Calculated properties

| Compound | Space group | Theory | Remark | Formation energy from the elements [eV/atom] | observed |
|---|---|---|---|---|---|
| V2MoRu | P4/mmm | LAK | doubtful: it includes the strain energy of another functional's geometry | -0.32 | - |
| MgZn4S5 | R3m | rev-vdW-DF2 | doubtful: it includes the strain energy of another functional's geometry | -1.03 | - |
| CdHg₂ZnS₄ | I4̄2m | PET-OMAD-S (machine-learned potential) | - | -0.45 | - |
| NbWCr₂ | Fm3̄m | DFT-PBEsol | - | 0.01 | - |
| GeSn₂SiO₈ | Cmm2 | DFT (LDA) | doubtful: it includes the strain energy of another functional's geometry | -2.21 | - |
| Hf₂VN₃ | Immm | DFT (LDA) | doubtful: it includes the strain energy of another functional's geometry | -1.86 | - |
| Pt2AgSn | Fm-3m | SCAN | - | -0.22 | - |
| CdAsO₂Cl | P2₁/m | SevenNet-0+D3(BJ) (machine-learned potential) | - | -1.25 | - |
| LiScSe₂ | R3̄m | mBEEF | - | -1.74 | - |
| copper indium ditelluride | R3m | DFT-PBEsol | - | -0.18 | CuInTe2 (I-42d): formation enthalpy = -107.1 kJ/mol |
| Li₄Sr₃SnPbN₆ | Cm | MACE-MPA-0 (machine-learned potential) | - | -0.36 | - |
| Mo2RhPt | Pmmm | DFT-PBEsol | - | -0.27 | - |
| BeLi₂Cl₄ | I4̄2m | DFT-PBEsol | - | -1.71 | BeLi2Cl4 (phase not stated): formation enthalpy = -1320 kJ/mol (298 K) |
| BeCu₂PbTe₄ | I4̄ | DFT-PBEsol | - | -0.10 | - |
| Cs₂PdTe₂ | Immm | hybrid DFT (HSE06) | - | -0.99 | - |
| Li₂SnPbSe₃ | Cm | optB88-vdW | - | -0.85 | - |
| Pb₃Si₅ | I4̄2m | hybrid DFT (HSE06) | - | 0.36 | - |
| CaMg₂NP | P4/mmm | r2SCAN+D3(BJ) | - | -1.01 | - |
| Ca₂CoZnO₂Se₂ | P3m1 | hybrid DFT (HSE06) | not the ground state | -1.91 | - |
| CaSnF6 | Fm-3m | r2SCAN+rVV10+SOC | - | -3.33 | - |
| HfCo₂Cu | P4/mmm | DFT-PBEsol | - | -0.24 | - |
| ScZrSnC | P6̄m2 | PET-OMAD-S (machine-learned potential) | - | -0.82 | - |
| ZrTiS₆ | Pm | PET-OMAD-S+D3(BJ) (machine-learned potential) | - | -1.33 | - |
| AlPS3Se | P1 | PET-OMat-S+D3(BJ) (machine-learned potential) | - | -0.59 | - |